Calculated properties

1. Cd<sub>2</sub>N (space group Pbcn, orthorhombic): r2SCAN density of states within about 0.4 eV of the Fermi energy 0.341 states/eV per atom
2. brookite (TiO<sub>2</sub>), ε_[100] = +0.75%, uniaxial: B3PW91 theoretical lowest direct bandgap 4.038 eV; vs experiment: unstrained TiO2 (brookite, Pbca): band gap 3.1 eV
3. La<sub>2</sub>PdPtAu<sub>2</sub>Al<sub>4</sub> (space group Amm2, orthorhombic): r2SCAN (remark: doubtful) density of states within about 0.2 eV of the Fermi energy 0.555 states/eV per atom
4. LaCu<sub>2</sub>Si (space group Cmcm, orthorhombic): PBEsol theoretical VBM–CBM gap 0.00 eV
5. ReWCr<sub>10</sub> (space group P-1, triclinic), under biaxial strain of +3% in the (001) plane: HSEsol density of states within about 0.4 eV of the Fermi energy 0.501 states/eV per atom, strain energy per atom 36.90 meV/atom, average of the two in-plane principal stresses (tension taken as positive) 16.16 GPa
6. Sr<sub>3</sub>Cu<sub>2</sub>O<sub>5</sub> (space group Immm, orthorhombic): PBEsol formation energy per atom -2.03 eV/atom
7. W<sub>3</sub>Mo<sub>4</sub> (space group Fmm2, orthorhombic), ε_[001] = -0.8%, uniaxial: r2SCAN theoretical VBM–CBM gap 0.00 eV
8. Mg<sub>2</sub>GdPt<sub>9</sub> (space group R-3m, rhombohedral): PBEsol+SOC magnetic moment 0.58 μB per atom